Calculated properties

With RPBE//r²SCAN+rVV10, we obtain for tricarbonyl(1,3-cyclohexadiene)ruthenium adsorbed on bare TaN(100) (cubic, distorted) (1.54 nm² cell) (remark: not checked against measurements; a structure isn't fully relaxed; its electronic state is in doubt; the ideal slab's distortion is peculiar to this cell) a molecular adsorption energy (negative if bound) of -0.41 eV.
Calculations on the reaction Mo(C6H6)2 → Mo(C6H6)* + C6H6 on TiN(111) with a full monolayer of O at the next-layer N lattice sites and 1/3 ML H bonded to O (0.93 nm² cell) with rev-vdW-DF2//r²SCAN+rVV10 (remark: r2SCAN+rVV10 missed its lab check on barriers; a lower path may exist; a structure isn't fully relaxed) yield an activation barrier (from the adsorbed state) of 1.74 eV and a transition-state energy (relative to the separated reactants) of 0.85 eV.
With rev-vdW-DF2//r²SCAN+rVV10, we obtain for the reaction Mo(C6H6)* + H2 → MoH(C6H6·H)* on Mo(C₆H₆)₂-treated amorphous TiO₂ (4.1 OH/nm², Mo(C₆H₆) adsorbed, C₆H₆ released) (1.46 nm² cell) (remark: not checked against measurements; one patch of a glass that a learned potential made; the precursor's own reaction is doubtful; the product is barely a minimum; the reference surface relaxed to a lower form) a reaction energy (from the separated reactants to the adsorbed products) of 0.27 eV.
Calculations on tetrakis(dimethylamido)hafnium adsorbed on a full inhibitor layer of (dimethylamino)dimethyl(octyl)silane (bound by SiMe2(nOct)(NMe2) → SiC11H26N* + CH3*; 1.3 per nm²) on pristine W(110) (1.48 nm² cell) with transition-state theory on optB88-vdW//r²SCAN+rVV10 (remark: not checked against measurements; its electronic state is in doubt; with estimated vibrations) yield a Arrhenius activation energy of molecular desorption (250 °C) of 0.96 eV, a log10 of the rate constant of molecular desorption in s⁻¹ (150 °C) of 7.6, a log10 of the rate constant of molecular desorption in s⁻¹ (250 °C) of 9.8 and a log10 of the rate constant of molecular desorption in s⁻¹ (350 °C) of 11.3.
With HSE06-D3(BJ)//r²SCAN+rVV10, we obtain for bis(ethylcyclopentadienyl)ruthenium adsorbed on a full inhibitor layer of 3-hexyne (bound by hexyne + H* → C6H11*; 2.7 per nm²), less one molecule per cell, on amorphous MoO₃ with 4.1 OH/nm² (model of the native oxide on Mo) (1.46 nm² cell) (remark: not checked against measurements; one patch of a glass that a learned potential made) a molecular adsorption energy (negative if bound) of -0.84 eV.
Calculations on tris(acetylacetonato)ruthenium adsorbed on a full inhibitor layer of aniline (bound by aniline → C6H6N* + ½ H2; 1.9 per nm²), less one molecule per cell, on bare Ru(0001) (1.57 nm² cell) with r²SCAN+rVV10 yield a shortest distance from the molecule's O to the surface's Ru of 2.09 Å, a shortest distance from the molecule's C to the surface's Ru of 2.15 Å, a shortest distance from the molecule's Ru to the surface's Ru of 2.58 Å, a height of the precursor's Ru above the undisturbed layer's top heavy atom of 0.1 Å and a net Bader charge of the adsorbed molecule of -1.53 e.
Calculations on the reaction O-H* + Hf(OtBu)4 → O-Hf(OtBu)3* + tBuOH (Hf(OtBu)4 = tetrakis(tert-butoxo)hafnium) at a full inhibitor layer of (dimethylamino)trimethylsilane (bound by SiMe3(NMe2) + H* → SiC3H9* + C2H7N; 2.5 per nm²) on amorphous HfO2 with 6.7 OH per nm² (1.19 nm² cell) with r²SCAN+rVV10 (remark: not checked against measurements; a surface atom is drawn up, over an unknown barrier; an unconfirmed saddle; one patch of a glass that a learned potential made; the top may be a constrained point on the way into the layer) yield a transition-state energy (relative to the separated reactants) of 0.51 eV.
Calculations on the reaction MoO2Cl2 → MoOCl2* + O* at a full inhibitor layer of butylphosphonic acid (bound by BuPO3H2 → PC4H10O3* + ½ H2; 5.4 per nm²) on pristine Co(0001) (1.47 nm² cell) with r²SCAN+rVV10 (remark: not checked against measurements; the inhibitors move aside, over an unknown barrier) yield a reaction energy (from the separated reactants to the adsorbed products) of 0.59 eV.
With transition-state theory on optB88-vdW//r²SCAN+rVV10, we obtain for the reaction [C6H6N]* + Ru(EtCp)2 → EtCp* + [C6H6N]Ru(EtCp) (Ru(EtCp)2 = bis(ethylcyclopentadienyl)ruthenium) at a full inhibitor layer of aniline (bound by aniline → C6H6N* + ½ H2; 5.4 per nm²), less one molecule per cell, on bare Cu(111) (1.48 nm² cell, gas at 10 Pa) (remark: not checked against measurements; a higher saddle may lie on the way; a surface atom is drawn up, over an unknown barrier; an inhibitor lifts off the surface, over an unknown barrier; from a constrained structure, not a true saddle; the products lie above the transition state; with estimated vibrations) a log10 of the net rate per site in s⁻¹, ignoring competing reactions (150 °C) of -39.5, a log10 of the net rate per site in s⁻¹, ignoring competing reactions (250 °C) of -31.4 and a log10 of the net rate per site in s⁻¹, ignoring competing reactions (350 °C) of -25.9.
Calculations on Mo(CO)6 adsorbed on bare Mo(110) (1.12 nm² cell) with r²SCAN+rVV10 (remark: the adsorbed molecule has a nearly broken bond) yield a shortest distance from the molecule's Mo to the surface's Mo of 2.69 Å.
With optB88-vdW//r²SCAN+rVV10, we obtain for the reaction [C6H5N]H* + Ru(EtCp)2 → [C6H5N]Ru(EtCp)* + EtCpH (Ru(EtCp)2 = bis(ethylcyclopentadienyl)ruthenium) at a full inhibitor layer of aniline (bound by aniline → C6H6N* + ½ H2; 3.0 per nm²), less one molecule per cell, on bare Rh(111) (0.99 nm² cell) (remark: not checked against measurements; an unconfirmed saddle; its electronic state is in doubt; r2SCAN+rVV10's magnetism here may be an artefact) a transition-state energy (relative to the separated reactants) of 1.00 eV and an activation barrier (from the adsorbed state) of 2.23 eV.
With transition-state theory on HSE06-D3(BJ)//r²SCAN+rVV10, we obtain for the reaction O-H* + HfCl4 → O-HfCl3* + HCl at a full inhibitor layer of butylphosphonic acid (bound by BuPO3H2 + OH* → PC4H10O3* + H2O; 1.4 per nm²), less one molecule per cell, on amorphous WO₃ with 4.1 × 10¹⁴ OH/cm² (model of W native oxide) (1.46 nm² cell, gas at 10 Pa) (remark: not checked against measurements; one patch of a glass that a learned potential made; with estimated vibrations) a log10 of the rate constant of the reaction from the adsorbed state in s⁻¹ (250 °C) of 6.5.